Calculated properties

Q: What does HSE06 give for intermetallic HfIrCu₄ [F4̄3m]?
A: The N(E) within ~0.4 eV of EF is 0.517 states/eV per atom.